With ωB97X-D3(BJ), we obtain for gaseous WCl4(OiPr)2⁻ (doublet, anion of: tetrachlorodiisopropoxotungsten) a θ_max(Cl–W–O) of 95 ° and an angle between two W–O bonds of 167 °.